When the carbon–hydrogen complex (C$_{\mathrm{Si}}$–H$_{\mathrm{i}}$) in low quartz (silica) (charge 0, spin 1/2, about C1 symmetry, nucleus: Si with 4 O at 1.60 to 1.65 Å, 2.67 Å from the atom with the most spin) is calculated with PBEsol on HSE06 geometries (remark: this charge is never the stable one), the net spin on the atom (in its Voronoi cell) is 0.005 electrons.